Calculated properties

ZnInGaO₄ (indium gallium zinc oxide) in R3m, no. 160, assuming an ordered atomic arrangement by DFT (PBEsol) => smallest eigenvalue of the on-site force-constant matrix of Ga 16.3 eV/Å², on-site force constant of Ga along the intermediate principal axis 19.0 eV/Å², on-site force constant of Ga along the stiffest direction 19.0 eV/Å²
a-Si₃N₄ with F and NH after structural rearrangement, one impact of a neutral 5 eV H atom, incidence normal to the surface, impact site 0.1 Å from the uppermost Si atom, passing 0.69 Å from F sitting 0.6 Å above the top and 0.10 Å from Si sitting 0.8 Å below the top, target at 0 K by r2SCAN molecular dynamics (remark: not checked against measurements; one trajectory, not a mean; a learned potential made the glass) => number of unhealed bond breaks in the slab 0.00
single Ti adatom on the bare W termination of WC(0001) by r2SCAN+rVV10 => closest W separation at the energetically most favourable adsorption site 2.66 Å, Δz from the clean surface's topmost atom, at the most stable binding site 2.05 Å, atoms-in-molecules (AIM) charge at the lowest-energy site 0.73 e, unsigned Hirshfeld spin moment of the adatom in its ground-state adsorption site 1.63 μB
α-cristobalite SiO2(101) with 4.9 OCH3 per nm², etch step (*O)3Si(OCH3) + HF(g) + H2O(g) → (*O)2SiF(OCH3) + *OH + H2O(g) (HF breaking the Si-O back bond, with H2O as the proton's relay), 1.63 nm² cell by r2SCAN+rVV10 (remark: the product has a lower form) => highest occupied energy level of the slab relative to vacuum after the reaction step and removal of any gaseous product -6.63 eV, vacuum-referenced energy of the slab's lowest unoccupied state after reaction and desorption of any volatile product -0.46 eV, outward dipole difference per cell, μ_final − μ_initial, between the surfaces after and before the step, with any gaseous product desorbed 0.05 e Å
plasma-free ALD of Cu onto Cu(111) from [Cu{MeC(NMe)2}]2 and O₂, dosed in that order, doses: 10 Pa for 2 s then 100 Pa for 10 s, with 5 s purges, Me-amd: N,N'-dimethylacetamidinate by a mean-field microkinetic model on optB88-vdW//rev-vdW-DF2 (worse than guessing on published processes) (remark: this model missed its lab check; the growth of metal is probably false, as such processes give oxides; the precursor already loosens a ligand as it lands; the model has no sink for the precursor's carbon, so any that stays limits growth; saturation is unsure, as dense layers rebuild the surface; unlimited, CVD-like growth from an endless supply of gas) => net per-cycle Cu growth at 200 °C 37 atoms/nm², net per-cycle Cu growth at 300 °C 5600 atoms/nm², net per-cycle Cu growth at 400 °C 160000 atoms/nm²
amorphous In-Zn mixed oxide with a molar In-to-Zn ratio of 5:1, O atom (neighbours Zn at 1.86 Å (which has 4 O), In at 2.03 Å (5 O), In at 2.12 Å (5 O); 2.11 Å from the defect) at an O vacancy (charge +2; the missing O was bonded to 3 In; nearest metals In at 2.1 Å, In at 2.1 Å, In at 2.7 Å, Zn at 3.0 Å and In at 3.8 Å) by HSE06 on r2SCAN geometries (remark: such values missed their lab check; a learned potential made the glass) => ¹⁷O quadrupole coupling constant (C_Q) 3.30 MHz, electric field gradient asymmetry parameter 0.41
ordered Mg₀.₁₂₅Zn₀.₈₇₅Se in F-43m, no. 216, Al at the Zn position, ordered alloy, 24g site, 4 Se neighbours at a mean 2.46 Å by DD-RSH-CAM + a hydrogenic model with r2SCAN's band mass (remark: this method missed its lab check) => (0/+) donor level above the valence band 3.18 eV, (0/+) donor level below the conduction band 0.02 eV
a-C:H (36 at.% H, C₉₆H₅₄), reaction C-C + HBr → C-Br + H-C of one molecule with one C-C bond, at the bond with the lowest TS energy found by r2SCAN+rVV10 (remark: barely checked against measurements; the glass is a bond-switching model; probably about 0.2 eV too low, to judge by coupled cluster on molecules; the molecule may have easier ways to react) => activation energy E_a from the lowest-energy pre-reaction state at the bond 0.75 eV
N₂H₄(ads) → 2 NH₂(ads) on Rh(100) by r2SCAN+rVV10//rev-vdW-DF2 (remark: the same calculation in rev-vdW-DF2 missed its lab check) => activation energy (E_a) relative to the adsorbed reactant state 0.52 eV, E_a,app (from the gas-phase reactant) -1.37 eV
tantalum incorporated at one Al lattice site 5.7 Å beneath the NiAl(100) surface (Al-terminated) by BEEF-vdW on rescaled rev-vdW-DF2 geometries (remark: the same calculation in rev-vdW-DF2 missed its lab check on pure metals; the clean slab may be magnetic) => Ta-for-Al substitution energy vs. solid tantalum and aluminum 1.55 eV
monoclinic gallium oxide, Mo at the Ga position, charge +2, spin 1/2, on the Ga site with 6 O at a mean 2.00 Å, about Cs symmetry, nucleus: Ga with 4 O at 1.81 to 1.94 Å, 3.38 Å from the atom with the most spin by hybrid DFT (HSE06) (remark: the isotropic part lacks core polarization) => principal value of A(⁶⁹Ga) closest to zero 5.55 MHz, middle principal value of A(⁶⁹Ga) by magnitude 5.67 MHz, ⁶⁹Ga A-tensor eigenvalue of largest magnitude 6.91 MHz
reaction Ru(PhEt)(chd)* → Ru(cyclo[CH2CHCHCHCHCH])(PhEt)* + H* on Ru(0001) precovered with 7.5 CO per nm², 1.59 nm² cell, PhEt: ethylbenzene, chd: 1,3-cyclohexadiene by harmonic transition-state theory on r2SCAN+rVV10//rev-vdW-DF2 (remark: the same calculation in rev-vdW-DF2 missed its lab check on clean surfaces' barriers; may be too fast, as any rise to the separated fragments isn't counted) => decadic logarithm of the forward rate coefficient in s⁻¹ at 200 °C 5.6, decadic logarithm of the forward rate coefficient in s⁻¹ at 300 °C 6.9, decadic logarithm of the forward rate coefficient in s⁻¹ at 400 °C 7.8
initially clean W(110) surface with H at a coverage of 7.1 × 10¹⁴ cm⁻², recoil ejection of H from the surface, 3.254 eV H recoil perpendicular to and away from the surface, outermost site, 3 H–W surface bonds, cell area 0.85 nm², 0 K, one run by r2SCAN molecular dynamics => strongest attractive force pulling the hydrogen atom back towards the surface 2.10 eV/Å, vertical distance risen by H at the point of strongest force 0.89 Å, exit angle relative to the surface normal as the hydrogen breaks free 22 deg, parallel kinetic energy E_∥ of H on clearing the surface 0.02 eV, slab kinetic energy at the moment of H escape 0.01 eV, Δr_max of the slab atoms as the ejected H comes clear 0.05 Å
pristine Mo(110) slab, band of the Mo-N stretch of N bonded to two C and two Mo (mixed with the skeletal bend at N bonded to two C and two Mo; one mode per cell) at the reacting site after the step NMe2* → MeN=CH2* + H* (earlier: NMe2 is adsorbed alone), 1.1 nm² surface cell by r2SCAN+rVV10 (remark: not checked against measurements; the product may have lower forms) => infrared intensity I_⊥ (per cell, field perpendicular to the surface plane) 0.1 km/mol
near-interface Si vacancy in Al₂O₃/Si(001), 4.6 Å into the Si from interface 2, the lower (001) face of Si against Al2O3, at a site bonded to 4 Si by hybrid DFT (HSE06) (remark: one site in one model; a nearby site is lower; a lower state of another sort isn't counted; not converged with the cell's size; this method missed its lab check; includes rebonding) => vertical (Franck–Condon) transition level from charge state -1 to -2, above E_V of Si 1.47 eV, energy gained by relaxing the defect in charge state -2 from the geometry of charge state -1 0.61 eV, vertical (Franck–Condon) transition level from charge state -2 to -1, above E_V of Si 0.60 eV, energy gained by relaxing the defect in charge state -1 from the geometry of charge state -2 0.26 eV, ΔQ (-1/-2) 13.0 amu^½ Å
gaseous CuCp(NMe3), name: (cyclopentadienyl)(trimethylamine)copper by G0W0@ωB97X-D3(BJ)//ωB97X-D3(BJ) (remark: not checked against measurements) => binding energy of occupied level 19 counted down from the HOMO, degenerate levels counted once 25.7 eV, binding energy of occupied level 20 counted down from the HOMO, degenerate levels counted once 29.7 eV
Ga vacancy decorated with 2 H atoms near the Al₂O₃/GaN(0001) interface, 0.8 Å inside GaN from interface 1, Al₂O₃/GaN on the (0001) Ga face by DFT (r2SCAN) (remark: one site in one model; a metastable level in HSE06; includes a wider rearrangement of the stack; a broken-symmetry spin state; the same calculation in HSE06 missed its lab check) => +2/+1 trap level above the GaN valence band edge 0.72 eV
NiSi (nickel monosilicide) in Pnma, no. 62, Sc diffusing by the vacancy mechanism, substitutional on the Ni site, paired with a Ni vacancy, b < a < c setting by PBEsol on r2SCAN geometries (remark: not checked against measurements; the host rearranges differently round the pair and the lone vacancy; in the lowest pair an atom of Si has filled the Ni vacancy and left its own site empty) => E_b(solute–vacancy), with E_b > 0 for attraction 1.04 eV
interstitial Ir atom in amorphous hydrogenated silicon carbonitride, a-SiCN:H, containing 21 at.% H, charge q = -1, E_F − E_VBM = E_g/2, mean of the per-cell minimum-energy sites by r2SCAN+rVV10 on r2SCAN geometries (remark: not checked against measurements; the glass is a bond-switching model; the guest binds to a flaw of the glass in some cells; the glass settled further in some cells) => solution energy relative to bulk Ir 0.08 eV, solution energy relative to an isolated Ir atom -7.50 eV
amorphous In-Zn oxide (In:Zn = 1:5), O atom (bonded to 1 In and 3 Zn at 1.99 to 2.19 Å), defect-free, quenched sample 3 by r2SCAN with semicore states (remark: such values missed their lab check; a learned potential made the glass) => ¹⁷O quadrupole coupling constant (C_Q) -2.89 MHz
gaseous Ta(O)Me2, name: dimethyloxotantalum by binary-encounter-Bethe (BEB) theory on G0W0 levels//ωB97X-D3(BJ) (remark: not checked against measurements) => peak value of the total electron ionisation cross-section Q_ion 13.5 Å², peak position of the electron-impact ionization cross section 72 eV
NiF₂ (110) surface, reaction Ni(C2H5)* + F* → Ni vacancy + NiF(C2H5)(g) at a top Ni atom (originally bonded to 5 F), 1.20 nm² supercell by rev-vdW-DF2//r2SCAN+rVV10 (remark: not checked against measurements; another spin state is close in energy) => E_des of the etch product 3.28 eV
Zr(CH₃CH(CH₂)CH₃)Cl₃_ads → ZrCl₃_ads + CH₃CH(CH₂)CH₃_ads on Al-terminated D023-ZrAl₃(110) by harmonic transition-state theory on optB88-vdW//rev-vdW-DF2 (remark: the same calculation in rev-vdW-DF2 missed its lab check on barriers) => decadic logarithm of the forward rate coefficient in s⁻¹ at 200 °C 8.3, decadic logarithm of the forward rate coefficient in s⁻¹ at 300 °C 9.4, decadic logarithm of the forward rate coefficient in s⁻¹ at 400 °C 10.1, log10 of the site-normalized backward rate constant in s⁻¹ at unit coverages, 300 °C 11.2
amorphous In-Zn mixed oxide with a molar In-to-Zn ratio of 2:1, O atom (bonded to 3 In and 1 Zn; 2.87 Å from the defect) (the higher in coupling of 2 such) at interstitial H (charge -1; as H on metal; nearest metals In at 1.8 Å, In at 2.0 Å, Zn at 2.9 Å, Zn at 3.1 Å and In at 3.4 Å) by DFT (r2SCAN) (remark: such values missed their lab check; a learned potential made the glass; usually not the lowest form at this charge) => ¹⁷O quadrupole coupling constant (C_Q) 2.51 MHz, electric field gradient asymmetry parameter 0.35
2H-molybdenum diselenide in P6₃/mmc, no. 194, Sc at the Mo position by DD-RSH-CAM (remark: a charge may not be stable; this method missed its lab check) => lowest charge state that is stable -3 e
Pca2_1 Hf₀.₅Zr₀.₅O₂(111) ferroelectric capacitor with Rh(111) electrodes under short-circuit boundary conditions, 6 cation planes thick, ordered alloy, fcc Rh strained to fit the film, abrupt single-domain model, polarization counted from cubic fluorite, with 1 O added for each outermost cation at its top interface, at the bottom electrode by RPBE on r2SCAN+rVV10 geometries (remark: the same calculation in r2SCAN+rVV10 missed its lab check; includes any change in the interface's bonding) => Δφ_Bn on switching P from pointing toward the electrode to pointing away from it 0.02 eV
alpha-alumina in R-3c, no. 167, Si at the Al position adjacent to Zr at the Al position, charge -1, spin 1/2, about C1 symmetry, nucleus: Zr with 6 O at 2.10 to 2.23 Å, part of the defect and with the most spin by r2SCAN on HSE06 geometries (remark: hardly checked against measurements for such a metal; this charge is never the stable one; the orbital term is left out, and may be large; the isotropic part lacks core polarization; in a test radical the isotropic part was over 25% off the all-electron value) => Zr-91 spin-dipolar hyperfine constant A_dip (A∥ = A_iso + 2A_dip) -18.8 MHz
ferroelectric orthorhombic hafnium oxide, Al at the Hf position adjacent to N at the O position, charge +3, spin 1/2, on the O site with 3 Hf at a mean 2.10 Å, about C1 symmetry, nucleus: Hf with 7 O at 2.08 to 2.28 Å, 3.01 Å from the atom with the most spin by hybrid DFT (HSE06) (remark: the electron may be partly the host's own; the isotropic part lacks core polarization) => isotropic component of the ¹⁷⁷Hf hyperfine tensor 5.81 MHz, axial part (A∥ − A_iso)/2 of the ¹⁷⁷Hf hyperfine tensor 0.89 MHz
bare Si₀.₂₅Ge₀.₇₅(001)-2×1, band of the symmetric C-H stretch of CH3 bonded to Si (one mode per cell) at the reacting site after the step SiH3CH3(g) → SiH2CH3* + H* (at the two atoms of one dimer (bare Si and bare Si)), 2.5 nm² surface cell by r2SCAN+rVV10 (remark: the product may have lower forms) => bond length averaged over the stretching bonds 1.094 Å, Cartesian interatomic force constant along the bond 30.2 eV/Å²
reaction of Al(CH₃CH(CH₂)CH₃)2* with Ti(CH₃)Cl₃* to form Al(CH₃CH(CH₂)CH₃)2Cl* and Ti(CH₃)Cl₂* on Al-terminated Al₃Ti(110) by r2SCAN+rVV10//rev-vdW-DF2 (remark: the same calculation in rev-vdW-DF2 missed its lab check; may include the slab's own magnetism; only an estimate, as no saddle converged) => energy barrier measured from the isolated adsorbed reactants 0.43 eV
Al₂O₃ on In₀.₅Ga₀.₅As(001) (As-term.), added O atom (bonded to 1 H at 0.97 Å, 1 Al at 1.83 Å and 1 As at 2.00 Å; 0.2 Å into the In0.5Ga0.5As from the interface) at an As dangling bond (backed by one Al, one Ga and one In) with added OH (charge 0; 0.6 Å into the In0.5Ga0.5As from the interface) in a stack by PBEsol ΔSCF on HSE06 geometries (remark: atoms' shifts narrowly missed their lab check; one small model of the interface; the alloy is an ordered stand-in; includes this model's interface dipole) => O 1s binding energy shift relative to the average inside the defect-free amorphous Al₂O₃ 0.06 eV, O 1s initial-state shift with respect to the average binding energy in the interior of the amorphous Al₂O₃ without the defect 1.04 eV, core-hole relaxation contribution to the O 1s chemical shift vs. the defect-free a-Al₂O₃ interior average -0.98 eV
the aqueous conversion of [Ce(C3H2O4)2(OH)(H2O)2]²⁻ (distorted pentagonal bipyramidal, doublet, ligand bound by 4 carboxyl O) to [Ce(C3H2O4)2(OH)(H2O)]²⁻ (octahedral, doublet, ligand bound by 4 carboxyl O), balanced by liquid water; ligand, in any protonation state: malonate by PBE0-D3(BJ)/SMD//B3LYP-D4 with no outer waters (remark: not checked against measurements) => standard Gibbs free energy change at 25 °C -8.1 kJ mol⁻¹